Computed values

compound & symmetry & case & functional & theoretical min. direct gap [eV] \\
\hline
trigonal GeSi$_4$Sn & P3m1, trigonal & (11$\bar{2}$0)-oriented surface, hydrogen-terminated film, 4.0 Å thick & HSE06@PBE & 2.701 \\
orthorhombic AlGa$_2$NP$_2$ & Imm2, orthorhombic & (100)-oriented surface, 5.5 Å thick film & DFT-PBE & 0.392 \\